Compound  Space group  Case  Functional  Result
C6H18Cr2N12  R-3, No. 148  at 1 GPa  PBEsol+SOC  magnetic moment 0.2 Bohr magnetons per atom
Sr2PdAg  P4/mmm  -  hybrid DFT (HSE06)  theoretical band gap E_g 0.0 eV